First-principles data

GGA-PBEsol run on CoAl (cobalt aluminide) (Pm-3m), randomly placed Al atoms on Co sites, starting from ferromagnetic order, with defects on 24% of cobalt positions, or 11.8 out of 100 sites in the crystal finished: typical distance from Co to the nearest Co = 2.86 Å, typical distance from Co to the nearest Al = 2.41 Å, typical distance from Al to the nearest Al = 2.58 Å